Calculated properties

When monoclinic Ni3Se4O10Cl2 (space group C2/m, monoclinic) is calculated with r2SCAN, the highest magnetic moment on any atom is 1.64 Bohr magnetons, the magnetisation μ_0M is 0.08 T and the energy of the lowest non-ferromagnetic order relative to the ferromagnetic state is -5 meV per magnetic atom.
We ran r2SCAN on Lu6NiGa2 (space group Immm) and found that its formation energy from the elements is -0.4 eV/atom.
When hexagonal MgRbSb (space group P-6m2, hexagonal) is calculated with HSEsol, the theoretical E_g^dir is 1.38 eV, the volumetric mass density is 3.46 g/cm³ and the decomposition energy (negative if stable) is 148 meV atom⁻¹.
When monoclinic Cr3RbO8 (space group C2/m, monoclinic) is calculated with r2SCAN, the volumetric mass density is 3.28 g/cm³, the decomposition energy (negative if stable) is -28 meV atom⁻¹ and the cohesion energy is 4.89 eV/atom.
We ran HSE06 on rhombohedral TaFeCa2O6 (space group R3, rhombohedral) and found that its E_g^HSE06 is 3.92 eV.
When orthorhombic OsNbTiB2 (space group Pnnm, orthorhombic) is calculated with r2SCAN, the total magnetic moment per atom is 0.0 μB/atom.
When antifluorite Li2S is calculated with PBE, the volumetric mass density is 1.64 g/cm³, the decomposition energy (negative if stable) is -730 meV atom⁻¹ and the cohesion energy is 3.45 eV/atom. In the lab, it shows a density of 1.64 g/cm³ (cubic, 298 K) and a cohesive energy of 3.59 eV per atom (heats of formation).
We ran HSE06 on orthorhombic Au2IBr (space group Cmme, orthorhombic) and found that its theoretical band gap E_g is 2.2 eV.
We ran r²SCAN+D4 on OH2I2 (space group Cm) and found that its total magnetic moment per atom is 0.0 μB/atom.
When tetragonal CuNa2KO2 (space group I4mm, tetragonal) is calculated with r2SCAN, the total magnetic moment per atom is 0.0 μB/atom.
When triclinic Fe2Na2F13 (space group P-1, triclinic) is calculated with r2SCAN, the highest magnetic moment on any atom is 2.28 Bohr magnetons, the magnetisation μ_0M is 0.00 T and the energy of the lowest non-ferromagnetic order relative to the ferromagnetic state is -1 meV per magnetic atom.
We ran r2SCAN on NaHgBi (space group P4/nmm) and found that its volumetric mass density is 8.18 g/cm³, its decomposition energy (negative if stable) is 49 meV atom⁻¹, its cohesion energy is 1.49 eV/atom and its density of states at the Fermi level is 0.29 per eV per atom.